First-principles data

With PBE0-D3(BJ) on r2SCAN+rVV10 geometries, we obtain for the reaction Si-H + H2O → Si-OH + H2 of one molecule with one Si-H bond in amorphous SiCN:H dielectric whose H atomic fraction is 39% (represented by Si36N22C28H54) (attack at Si bearing 1 H, 1 N and 2 C, leaving H attached to 1 Si, at one 1.5 Å bond selected for a low-energy TS) (remark: not checked against measurements; the glass is a bond-switching model) an insertion energy of the intact molecule from the gas phase to a site beside the bond in the empty glass of -0.44 eV.

Calculations on the reaction Si-N + H2 → Si-H + H-N of one molecule with one Si-N bond in a-SiOCN (11 at.% H, Si40O40N18C10H14 supercell) (one representative bond, length 1.71 Å, reacting Si center with 1 O and 3 N neighbors, departing N with 3 Si at 117° and 135° relative to the bond) with rev-vdW-DF2 on r2SCAN+rVV10 geometries (remark: not checked against measurements; the glass is a bond-switching model) yield an insertion energy of the intact molecule from the gas phase to a site beside the bond in the empty glass of 1.50 eV.

With r2SCAN on r2SCAN+rVV10 geometries, we obtain for the reaction Si-O + HCl → Si-Cl + H-O of one molecule with one Si-O bond in porous organosilicate glass (SiCOH) with two methyl groups to three Si (modelled as Si27C18O45H54) (at one 1.63 Å bond picked for a low transition state, with the attacked Si bonded to 3 O and 1 C, and the leaving O to 2 Si at an angle of 144° to the bond) (remark: not checked against measurements; the glass is a bond-switching model) an insertion energy of the intact molecule from the gas phase to a site beside the bond in the empty glass of -0.14 eV.

With PBE0-D3(BJ) on r2SCAN+rVV10 geometries, we obtain for the reaction Si-Si + H2O → Si-OH + H-Si of one molecule with one Si-Si bond in hydrogenated amorphous silicon carbide (a-SiC:H, 42 at.% H, Si40C44H60 cell) (representative site, bond length 2.41 Å, first shell of attacked Si: 3 C + 1 Si, first shell of leaving Si: 3 C + 1 Si at 100°, 104°, 118° to the bond) (remark: not checked against measurements; the glass is a bond-switching model) an insertion energy of the intact molecule from the gas phase to a site beside the bond in the empty glass of -0.03 eV.

Calculations on the reaction Si-O + H2O → Si-OH + H-O of one molecule with one Si-O bond in BPSG dielectric containing three boron and two phosphorus atoms per 14 silicon atoms (represented by Si28B6P4O75) (at one 1.65 Å bond selected for low product energy, attacked Si coordinated by 4 O, leaving O by 1 P and 1 Si, Si–O–P angle 137°) with PBE0-D3(BJ) on r2SCAN+rVV10 geometries (remark: not checked against measurements; the glass is a bond-switching model) yield an insertion energy of the intact molecule from the gas phase to a site beside the bond in the empty glass of 0.09 eV.

With r2SCAN+rVV10, we obtain for the reaction Si-O + H2 → Si-H + H-O of one molecule with one Si-O bond in fluorosilicate glass (SiOF) with 7% F (modelled as Si36F8O68) (at one 1.62 Å bond picked for a low transition state, with the attacked Si bonded to 1 F and 3 O, and the leaving O to 2 Si at an angle of 135° to the bond) (remark: not checked against measurements; the glass is a bond-switching model) an insertion energy of the intact molecule from the gas phase to a site beside the bond in the empty glass of -0.11 eV.

With r2SCAN on r2SCAN+rVV10 geometries, we obtain for the reaction B-O + HF → B-F + H-O of one molecule with one B-O bond in borosilicate glass with four B to 15 Si (modelled as Si30B8O72) (at one 1.38 Å bond picked for a low product, with the attacked B bonded to 3 O, and the leaving O to 2 B at an angle of 130° to the bond) (remark: not checked against measurements; the glass is a bond-switching model) an insertion energy of the intact molecule from the gas phase to a site beside the bond in the empty glass of -0.31 eV.